Computed values

monoclinic Na2Y(CO3)2(OH) (C2/c) / DFT-r2SCAN / STH level depth 2.91 eV / self-trapped hole (STH) binding energy 1.30 eV
tetragonal Ag2MgF4 (I4/mmm), (0 0 1) facet / r2SCAN+rVV10 / semilocal ionization energy 6.66 eV / EA (semi-local DFT) 4.80 eV
BaIr2Ge2 (I4/mmm), (001) surface, another cut / DFT-r2SCAN / surface energy σ 0.96 J/m2
half-Heusler YbPtBi / r2SCAN+rVV10 / V/N 24.7 A^3/atom